Calculated properties

A (001)-oriented surface of Co8Al [I4/mmm] (5.2 Å slab) was studied in r²SCAN, where its vacuum work function equals 4.36 eV.
The (010) surface of Mo2P3As [Cm] (6.3 Å film) was studied in BEEF-vdW, where its vacuum work function equals 4.77 eV.
Within vdW-DF, the (100) surface of MoIr4Cu3Al4 [C2] (4.1 Å film) is found to have a vacuum work function of 4.44 eV.
Within WC, a (010)-oriented surface of BaAg5Zn2 [Immm] (3.8 Å slab) is found to have a vacuum work function of 3.48 eV.
A (110)-oriented surface of CaMgAuIn [Cmc21] (8.2 Å slab) was studied in HSE06, where its vacuum work function equals 3.93 eV.
Within r²SCAN, a (010)-oriented surface of IrCoNiAl3 [Amm2] (6.2 Å slab) is found to have a vacuum work function of 4.84 eV.
Within HSE12s, a (001)-oriented surface of ReAl12 [Im-3] (7.5 Å slab) (remark: doubtful) is found to have a vacuum work function of 3.95 eV.
A (11-20)-oriented surface of TaRuGe [P-6m2] (6.4 Å slab) was studied in PBEsol, where its vacuum work function equals 4.63 eV.